Simulation summary

amorphous SiO2 slab with an areal density of 4.1 OH per nm², etch step (*O)3Si(OH) + HF(g) + NH3(g) → (*O)2SiF(OH) + *OH + NH3(g) (HF breaking the Si-O back bond, with NH3 as the proton's relay), four-coordinate silicon site, initial bond distances to oxygen 1.60, 1.63, 1.64 and 1.64 Å, 1.45 nm² cell by ωB97M-V//r²SCAN+rVV10 with a CCSD(T) cluster correction (remark: not checked against measurements; one patch of a glass that a learned potential made; one site of one small amorphous model; the surface is metastable, as it has a lower form) → co-adsorption energy of both molecules before reaction (negative if bound) -1.55 eV, reaction energy from the separated reactants to the separated products -0.84 eV, ΔE_rxn (separated reactants → adsorbed products, before desorption) -1.48 eV